otherwise H-terminated Si(111), loss peak (mostly the Si-H stretch of SiH bonded to three Si) in the infrared difference spectrum (after less before, reacting groups only, field normal to the surface, 20 cm-1 line width) of the step B2H6(g) → BH3* + BH3(g) (at two neighbouring top atoms (bare Si and bare Si)), 1.2 nm² cell; r2SCAN+rVV10 (remark: not checked against measurements; the product may have lower forms); infrared intensity lost (per cell, as that of one line of the same height) 28 km/mol
alpha-cristobalite SiO2 (101) surface carrying 4.9 × 10¹⁴ single silanols/cm², loss peak (mostly the antisymmetric C-H stretch of CH3 bonded to Si) in the infrared difference spectrum (after less before, reacting groups only, field normal to the surface, 20 cm-1 line width) of the step O-SiMe3* + Al2Me6 → O-Al2Me5* + SiMe4 (earlier: SiMe3(NMe2) binds at O-H and loses NMe2 as HNMe2), 1.6 nm² cell; r2SCAN+rVV10 (remark: not checked against measurements; the product may have lower forms); infrared intensity lost (per cell, as that of one line of the same height) 8.2 km/mol